DFT results

| Formula | Symmetry | System | Functional | Remark | Result |
|---|---|---|---|---|---|
| LiYSTe | P3m1 | - | r2SCAN | - | direction-averaged optical dielectric constant 5.583; long-wavelength index of refraction (isotropic average) 2.363; extraordinary minus ordinary refractive index -0.385 |
| orthorhombic barium silicide | - | (010)-plane biaxial strain: -1.6% | PBEsol | doubtful | direction-averaged optical dielectric constant 15.07; long-wavelength index of refraction (isotropic average) 3.882 |